DFT results

mBEEF gives orthorhombic Nb₂Pt₃ (Immm) an electronic density of states near the Fermi level (within about 0.2 eV) of 0.533 states/eV per atom.